Simulation summary

Ca2 Ga1 Ir1 [R3m, #160], Ir-193 Mossbauer data
functional: r2SCAN+rVV10
Mössbauer quadrupole splitting of iridium: 2.26 mm/s
principal component of the electric field gradient at the iridium site: 14.6 ×10²¹ V/m²
asymmetry parameter η of the Ir EFG tensor: 0.00

Al1 Au2 Zr3 [P4/mmm, #123], Au-197 Mossbauer data
functional: DFT-r2SCAN
Mössbauer quadrupole splitting of gold: -1.84 mm/s
principal component of the electric field gradient at the gold site: -17.4 ×10²¹ V/m²
asymmetry parameter η of the Au EFG tensor: 0.00

Ga6 Ir1 Sr1 [P4/mmm, #123], Ir-193 Mossbauer data
functional: DFT-r2SCAN
Mössbauer quadrupole splitting of iridium: 0.58 mm/s
principal component of the electric field gradient at the iridium site: 3.73 ×10²¹ V/m²
asymmetry parameter η of the Ir EFG tensor: 0.00

Ir4 Mg3 V1 [P4/mmm, #123], Ir-193 Mossbauer data
functional: DFT-r2SCAN
Mössbauer quadrupole splitting of iridium: -0.60 mm/s
principal component of the electric field gradient at the iridium site: -3.48 ×10²¹ V/m²
asymmetry parameter η of the Ir EFG tensor: 0.86

Au1 Ga1 Zn3 [P2<sub>1</sub>, #4], Au-197 Mossbauer data
functional: DFT-r2SCAN
Mössbauer quadrupole splitting of gold: 1.27 mm/s
principal component of the electric field gradient at the gold site: 11.2 ×10²¹ V/m²
asymmetry parameter η of the Au EFG tensor: 0.69

Au2 Mg1 Zn2 [I4/mmm, #139], Au-197 Mossbauer data
functional: DFT-r2SCAN
Mössbauer quadrupole splitting of gold: -3.70 mm/s
principal component of the electric field gradient at the gold site: -34.8 ×10²¹ V/m²
asymmetry parameter η of the Au EFG tensor: 0.00

La4AuSe3 [P2/c], 197Au Mössbauer spectrum
functional: r2SCAN+rVV10
Mössbauer quadrupole splitting of gold: 0.95 mm/s
principal component of the electric field gradient at the gold site: 8.84 ×10²¹ V/m²
asymmetry parameter η of the Au EFG tensor: 0.29

Y3Pt2Au [Cmmm], 197Au Mössbauer spectrum
functional: DFT-r2SCAN
Mössbauer quadrupole splitting of gold: -0.41 mm/s
principal component of the electric field gradient at the gold site: -3.50 ×10²¹ V/m²
asymmetry parameter η of the Au EFG tensor: 0.77

Ac1 Ge1 Ir1 O6 [P-31c, #163], Ir-193 Mossbauer data
functional: DFT-r2SCAN
Mössbauer quadrupole splitting of iridium: -5.27 mm/s
principal component of the electric field gradient at the iridium site: -34.2 ×10²¹ V/m²
asymmetry parameter η of the Ir EFG tensor: 0.00

Au1 Hf1 Mo1 Ti1 [P4mm, #99], Au-197 Mossbauer data
functional: DFT-r2SCAN
Mössbauer quadrupole splitting of gold: -2.67 mm/s
principal component of the electric field gradient at the gold site: -25.2 ×10²¹ V/m²
asymmetry parameter η of the Au EFG tensor: 0.00

C1 Ir1 Mg1 Ni2 [P4/mmm, #123], Ir-193 Mossbauer data
functional: DFT-r2SCAN
Mössbauer quadrupole splitting of iridium: -3.54 mm/s
principal component of the electric field gradient at the iridium site: -23.0 ×10²¹ V/m²
asymmetry parameter η of the Ir EFG tensor: 0.00

Au2 Mg1 Sr2 [P4/mbm, #127], Au-197 Mossbauer data
functional: DFT-r2SCAN
Mössbauer quadrupole splitting of gold: 1.80 mm/s
principal component of the electric field gradient at the gold site: 16.3 ×10²¹ V/m²
asymmetry parameter η of the Au EFG tensor: 0.51